Crystal	Symmetry	System	Theory	Remark	Result
cubic MgScIrPt	F-43m	-	PET-MAD-S 1.6 (machine-learned potential)	-	bulk modulus 149 GPa
Cs2TeS2	Cmc21	-	DFT-HSE06	-	volume 38.0 Å³ per atom
Mg2Cu3Sb	R-3m	-	LDA (VWN)	-	calculated band gap 0.00 eV
tetragonal NbAg<sub>2</sub>Cu	P4/mmm	constrained to the NbRu<sub>2</sub>Cu lattice	SOGGA	doubtful: a missing or small moment may come from starting with too little spin, or none	density of states within about 0.2 eV of the Fermi level 1.728 states/eV per atom; mean Fermi velocity 1.991 10⁵ m/s